Within PET-OMat-S (machine-learned potential), Au1 Hf3 N1 (Pm-3m, #221) is found to have a speed of sound (longitudinal, polycrystalline) of 4.319 km/s, a polycrystalline transverse sound velocity of 2.270 km/s and a Debye characteristic temperature from elastic data of 293.7 K.
H6 Li1 Na1 O12 Si4 (Cc, #9) was studied in DFT-PBEsol, where its speed of sound (longitudinal, polycrystalline) equals 5.887 km/s, its polycrystalline transverse sound velocity equals 3.531 km/s and its Debye characteristic temperature from elastic data equals 531.8 K.
Al2 Mo1 Ta3 W2 (I4mm, #107) was studied in DFT-PBEsol, where its speed of sound (longitudinal, polycrystalline) equals 4.823 km/s, its polycrystalline transverse sound velocity equals 2.398 km/s and its Debye characteristic temperature from elastic data equals 316.5 K.
Within DFT-PBEsol, As3 K4 P1 Si2 (Cm, #8) is found to have a speed of sound (longitudinal, polycrystalline) of 3.794 km/s, a polycrystalline transverse sound velocity of 2.055 km/s and a Debye characteristic temperature from elastic data of 224.0 K.